DFT results

Crystal & System & Method & Result \\
\hline
HfO$_2$ (hafnium dioxide) & knocked-on oxygen atom, monoclinic baddeleyite structure, axes a < b < c, β = 99°, bonded to 3 Hf, 192-atom cell at 0 K, kicked along [0.56 1 0.7], 55° from pointing at a bonded neighbour, on a line that passes 0.8 Å from the O atom 2.7 Å ahead, one trajectory after a recoil of 35.7 eV & r2SCAN molecular dynamics & instantaneous KE of the primary recoil (t = 27.45 fs) 8.34 eV; instantaneous KE of the primary recoil (t = 41.53 fs) 4.48 eV; instantaneous KE of the primary recoil (t = 62.5 fs) 1.67 eV; instantaneous KE of the primary recoil (t = 93.56 fs) 0.36 eV; instantaneous KE of the primary recoil (t = 140.06 fs) 0.28 eV; instantaneous KE of the primary recoil (t = 208.1 fs) 0.11 eV \\
Sb$_2$Te$_3$ (antimony tritelluride) & knocked-on antimony atom, tetradymite structure, bonded to 6 Te, 140-atom cell at 0 K, at r2SCAN+rVV10's lattice, kicked about 3° off [10-10], 42° from pointing at a bonded neighbour, on a line that passes 2.1 Å from the Te atom 2.4 Å ahead, one trajectory after a recoil of 9.95 eV & r2SCAN molecular dynamics & instantaneous KE of the primary recoil (t = 8.03 fs) 9.74 eV; instantaneous KE of the primary recoil (t = 10.9 fs) 9.56 eV; instantaneous KE of the primary recoil (t = 16.71 fs) 9.03 eV; instantaneous KE of the primary recoil (t = 22.72 fs) 8.25 eV; instantaneous KE of the primary recoil (t = 35.83 fs) 6.07 eV; instantaneous KE of the primary recoil (t = 51.38 fs) 4.46 eV \\